{"compound": "amorphous In-Ga-Zn oxide (In:Ga:Zn = 1:3:2)", "system": "Zn atom (bonded to 4 O at 1.91 to 2.07 Å), defect-free, quenched sample 7", "method": "LAK on r2SCAN geometries", "remark": "such values missed their lab check; a learned potential made the glass", "nuclear quadrupole coupling constant C_Q of ⁶⁷Zn [MHz]": 24.6}
{"compound": "In-Ga-Zn oxide (amorphous, 3:1:2 metal atomic ratio)", "system": "Ga atom (bonded to 4 O at 1.83 to 1.91 Å), defect-free, melt-quenched sample 5", "method": "LAK on r2SCAN geometries", "remark": "such values missed their lab check; a learned potential made the glass", "⁷¹Ga C_Q [MHz]": -13.6}
{"compound": "substitutional fluorine impurity (F_O) in low-density (5.24 g cm⁻³) amorphous InGaZnO4", "system": "O site originally coordinated by two Ga at 1.86 and 1.88 Å and one Zn at 2.04 Å", "method": "HSE06 (relaxed in HSE06)", "remark": "a learned potential made the glass; not checked against measurements; one site in one model", "energy change on filling the oxygen vacancy from ½F2 (charge 0 before and +1 after, Fermi level at the conduction band edge, negative if favourable) [eV]": -4.69, "energy change on filling the oxygen vacancy from ½F2 (charge +2 before and +1 after, Fermi level at the conduction band edge, negative if favourable) [eV]": -4.31}
{"compound": "charge-compensated Er-doped tetragonal ZrO2 (P42/nmc) with Er on 6.25% of cation sites and vacancies on 1.56% of O sites", "system": "Zr30Er2O63 SQS supercell, one configuration, matched to the polar phase's (111) plane at 0% biaxial strain, own lowest-energy orientation", "method": "r2SCAN+rVV10", "Q_Bader(Er), mean [e]": 2.23, "Q_Bader(Zr), mean [e]": 2.69, "Q_Bader(O), mean [e]": -1.35}
{"compound": "gaseous IrMe3", "system": "name: trimethyliridium", "method": "PBE0-D3(BJ)//ωB97X-D3(BJ)", "remark": "not checked against measurements", "vertical IE [eV]": 7.45, "AIE [eV]": 7.41, "adiabatic electron affinity [eV]": 0.43, "anion vertical detachment energy [eV]": 1.59}
{"compound": "NH2* on CH2CHCH2-precovered Mo(110), 1.8 CH2CHCH2 nm⁻²", "system": "slab area 1.12 × 10⁻¹⁴ cm² per cell", "method": "r2SCAN+rVV10//rev-vdW-DF2", "remark": "the same calculation in rev-vdW-DF2 missed its lab check on clean surfaces", "E_form using NH3 gas and H2 gas as references [eV]": -1.28, "ΔE_ads relative to the clean surface (positive = weaker adsorption) [eV]": 0.02}
{"compound": "clean Ru(0001)", "system": "reaction HfCl4 → HfCl3* + Cl* at a full inhibitor layer of trichloro(propyl)silane (bound by Si(nPr)Cl3 → SiC3H7Cl* + 2 Cl*; 1.3 per nm²), 1.57 nm² of surface per supercell", "method": "rev-vdW-DF2//r2SCAN+rVV10", "remark": "not checked against measurements; the inhibitors move aside, over an unknown barrier", "ΔEr for forming the adsorbed products from the non-interacting reactants [eV]": -2.41}
{"compound": "reaction AlCl2(NSi2H6)(g) + e⁻ → AlCl2(g) + NSi2H6⁻(g)", "method": "PBE0-D3(BJ)//ωB97X-D3(BJ)", "remark": "not checked against measurements", "0 K thermochemical threshold energy [eV]": 1.72}